binary-encounter-Bethe (BEB) theory on G0W0 levels//ωB97X-D3(BJ) gives gaseous Zn(MeCp)2 (name: bis(methylcyclopentadienyl)zinc) (remark: not checked against measurements) a peak position of the electron-impact ionization cross section of 74 eV.
binary-encounter-Bethe (BEB) theory on G0W0 levels//ωB97X-D3(BJ) predicts that gaseous GaMe2(OEt) (name: ethoxodimethylgallium) (remark: not checked against measurements) has a peak position of the electron-impact ionization cross section of 77 eV.
binary-encounter-Bethe (BEB) theory on G0W0 levels//ωB97X-D3(BJ) predicts that gaseous BF3(OMe2) (name: (dimethyl ether)trifluoroboron) (remark: not checked against measurements) has a peak position of the electron-impact ionization cross section of 100 eV.
binary-encounter-Bethe (BEB) theory on Hartree-Fock orbitals with an ωB97M-V threshold gives gaseous Ge(NH2)(dmamp) (name: amido(1-dimethylamino-2-methyl-2-propoxo)germanium) (remark: not checked against measurements) a peak position of the electron-impact ionization cross section of 76 eV.